Q: What does hybrid DFT (HSE06) give for Fe2Pt3Pd7 [C2/m] (+5.4% shear strain between [010] and [100])?
A: The magnetization M is 0.90 μB/atom.